Computed values

We ran PBEsol on Hf2Ti6CN3 (C2/m) (-1.5% uniaxial strain along [100]) and found that its density of states within about 0.4 eV of the Fermi energy is 0.529 states/eV per atom, its E_strained − E_unstrained is 2.109 meV/atom and its longitudinal stress in uniaxial tension (+) or compression (−) is -3.302 GPa.